| Formula | Space group | Method | Remark | Result |
|---|---|---|---|---|
| ScTi3 | P63/mmc | r²SCAN+SOC | - | electronic density of states near the Fermi level (within about 0.2 eV) 0.939 states/eV per atom |
| CuInAl2Ga2O8 | Imm2, #44 | PBEsol+D3(BJ) | doubtful: it includes the strain energy of another functional's geometry | E_form -2.10 eV/atom |